crystal & symmetry & system & functional & remark & log₁₀ D*(Co) (value or upper bound, 1200 K, 2% Co vacancies, uMLIP MD) [cm²/s] \\
\hline
V₅Co₂B₁₂ & Immm & element: Co, temperature: 1200, vacancies: 2 & PET-MAD, by classical dynamics & an upper limit & -7.45 \\